DFT results

## [Cd(C<sub>3</sub>H<sub>3</sub>O<sub>4</sub>)(H<sub>2</sub>O)<sub>5</sub>]⁺ dissolved in water, octahedral, singlet, ligand bound by 1 carboxyl O, protonated at carboxyl O; ligand, in any protonation state: malonate
B3LYP-D4/C-PCM with no outer waters results
length of the bond between Cd and the carboxyl O of the ligand: 2.278 Å
minimum Cd–O(H2O) bond distance: 2.338 Å
max. cadmium–water bond length r(Cd–O<sub>w</sub>): 2.362 Å